Calculated properties

- orthorhombic BaMgAl [Pnma]: r2SCAN meta-GGA unscreened plasma energy of the conduction electrons 2.88 eV, minimum principal-axis bare plasma energy ħω_p,min 2.63 eV, lowest-energy plasmon 10.07 eV, plasmonic quality factor −ε1/ε2 at 633 nm 0.15, total solar absorptance of an opaque surface 44 %, T_lum (film thickness 10 nm) 26 %
- Cu2Mn(PO4)2 [P1]: r2SCAN+U calculated hydrostatic deformation potential of the lowest direct gap (dE/d ln V) 3.06 eV, normalized volume derivative of the magnetic moment, (V/M)(dM/dV) 0.10, bulk modulus B 75.7 GPa
- orthorhombic C8H24Cl4N2Pb [Cmc21]: r2SCAN+rVV10 bulk modulus B 12.0 GPa
- hexagonal FeNi6Pd [P-6m2]: r2SCAN meta-GGA optical dielectric constant (real part, 633 nm) -12, imaginary part of the relative permittivity at 633 nm 28